Zn2AuLaSi [C2], Al atom occupying a Si lattice site, 1-in-5 replacement by DFT (PBEsol) → substitution energy 0.47 eV
ordered BaAgAs0.5Sb0.5 [P-6m2], Si atom occupying an As lattice site, 1-in-4 replacement by HSE06 hybrid DFT → substitution energy 2.01 eV
WNbSi2C4 [P3m1], N atom occupying a C lattice site (next to 1 Si and 3 W), 1-in-16 replacement by optB88-vdW (remark: doubtful: it includes the strain energy of another functional's geometry) → substitution energy -1.67 eV
zinc-blende GaSb [F-43m], Pt substituting for Ga, 1 in 16 by r2SCAN+rVV10 (remark: doubtful) → substitution energy 0.65 eV
Ca2SnO4 (dicalcium stannate) [Pbam], Ga atom occupying a Sn lattice site, 1-in-8 replacement by r2SCAN+rVV10 → substitution energy 2.42 eV
UB2C [R-3m], S substituting for C, 1 in 6 by DFT (PBEsol) → substitution energy 1.11 eV
Al4Pt2Ru [R-3m], Co atom occupying a Pt lattice site, 1-in-8 replacement by r2SCAN meta-GGA (remark: doubtful) → substitution energy 2.19 eV
Ba2P [Cmce], Sr atom occupying a Ba lattice site, 1-in-16 replacement by DFT (PBEsol) → substitution energy 0.01 eV
ordered Sn0.25Si0.25Ge0.5 [P-4m2], Ga atom occupying a Si lattice site (site 2 of 2), 1-in-6 replacement by HSE06 hybrid DFT (remark: doubtful: it includes the strain energy of another functional's geometry) → substitution energy 0.03 eV
Ga2S2Te [I4_1md], I atom occupying a Te lattice site, 1-in-6 replacement by HSE06 hybrid DFT (remark: doubtful: it includes the strain energy of another functional's geometry) → substitution energy 1.47 eV
TiMo3S2Te6 [P3m1], As substituting for Te (site 1 of 6), 1 in 24 by MACE-MPA-0 (machine-learned potential) (remark: doubtful: it includes the strain energy of another functional's geometry) → substitution energy 0.39 eV
BaCo2S3 [Cmcm], As substituting for S (4-fold site), 1 in 12 by r2SCAN meta-GGA → substitution energy 1.00 eV